First-principles data

r²SCAN gives a (001)-oriented surface of AgGa5S8 (silver gallium sulfide) [P-42m, No. 111] a valence band maximum below the vacuum level of 5.47 eV.
Ziman's formula (on r2SCAN's electron-phonon coupling, with PBEsol's spin-orbit correction) predicts that rock-salt hafnium mononitride [Fm-3m, No. 225] (spin-orbit: if heavy) has a (1/ρ)(dρ/dT) of the phonon-limited resistivity at 300 K in r2SCAN with any SOC correction of 0.399 % per K.